amorphous phase of Sc2O3, one Kr atom, at one cell's bottleneck, in a ring of 4 Sc and 4 O atoms, centred 1.62 Å from the nearest atom of the undisturbed glass, closest contact Kr to O 2.41 Å, at the transition state; r2SCAN+rVV10 (remark: a learned potential made the glass; bonds of the glass change; a lower path may be missing); rigid-host harmonic ω_max of the guest: 230 cm⁻¹; 2nd highest harmonic vibrational wavenumber of the guest in the rigid glass: 180 cm⁻¹
the reaction CH3OH* → CH3* + OH* on Ru(0001) precovered with 1.3 (Cp) per nm², 1.59 nm² cell; RPBE//rev-vdW-DF2 (remark: a structure isn't fully relaxed; a lower path, on which other bonds change too, may exist); energy barrier for the surface reaction from the adsorbed initial state: 1.49 eV; reverse Ea relative to isolated adsorbed products: 2.10 eV; transition-state energy referenced to the vapor-phase reactant: 1.52 eV
hydroxylated wurtzite ZnO(0001) with a bridging OH density of 5.6 × 10¹⁴ cm⁻², Sn atom (in C8H21N2Sn; bonded to 2 N and C, and to 2 O of the surface) of the adsorbed product of the step O-H* + Sn(tBu)(NMe2)3 → O-Sn(tBu)(NMe2)2* + HNMe2, coverage 0.92 per nm²; HSE06 ΔSCF on r2SCAN+rVV10 geometries (remark: not checked against measurements; the slab has an unscreened polarization field; the product may have lower forms); core-level Sn 3d5/2 binding-energy shift (relative to Sn bonded to 3 N and C in gaseous Sn(tBu)(NMe2)3): -2.04 eV
gas-phase reaction WMeF5 → WF5 + Me; a collision-limit estimate on ωB97M-V//PBE0-D3(BJ) (remark: not checked against measurements); upper-limit estimate of log10(k∞ / s⁻¹) at T = 200 °C: -2.1; upper-limit estimate of log10(k∞ / s⁻¹) at T = 300 °C: 1.5
amorphous In-Ga oxide (In:Ga = 1:2), O atom (bonded to 1 In and 2 Ga; 2.98 Å from the defect) at interstitial H (charge +1; as a hydroxyl; nearest metals Ga at 2.4 Å, Ga at 2.5 Å, In at 2.6 Å, Ga at 2.9 Å and In at 3.3 Å); r2SCAN (remark: not checked against measurements; a learned potential made the glass; includes a lasting rearrangement of the glass; without the cell's charged background, about 0.2 eV higher per unit of positive charge; with the core hole its sign may differ); initial-state contribution to the O 1s binding energy shift from the average over O atoms in the defect-free film: 0.34 eV; initial-state ΔBE(O 1s) vs. the same atom without the defect: -0.26 eV
ZnTe, Sb-for-Zn substitution, net spin 1 μB at charge +2 and 0 μB at charge +1; r2SCAN (remark: one charge would lose its carrier to a band; this method missed its lab check); (2+/+) double donor level above the valence band: -0.14 eV; (2+/+) double donor level below the conduction band: 1.94 eV
amorphous Ga-Zn mixed oxide with a molar Ga-to-Zn ratio of 1:1, O atom (bonded to 3 Ga; 2.96 Å from the defect) at an O vacancy (charge 0; the missing O was bonded to 1 Ga and 2 Zn; nearest metals Ga at 1.5 Å, Zn at 1.6 Å, Zn at 1.7 Å, Zn at 3.5 Å and Zn at 3.6 Å); r2SCAN (remark: such values missed their lab check; a learned potential made the glass); ¹⁷O C_Q: 5.65 MHz; quadrupolar asymmetry parameter ηQ: 0.50
oxygen vacancy near the interface between amorphous Al2O3 and SnO(001), 2.6 Å into the amorphous Al2O3 from interface 2, at a site bonded to 3 Al; HSE06+D3(BJ) (remark: one site in one model; one charge is only metastable; a lower structure may be missing; this method missed its lab check); defect transition level (+2/+1) above EV of SnO: 0.49 eV; EC − Et (+2/+1, SnO): -0.24 eV; defect level (+2/+1) above EV of a-Al2O3: 3.85 eV; Ec − E(+2/+1), amorphous Al2O3: 1.59 eV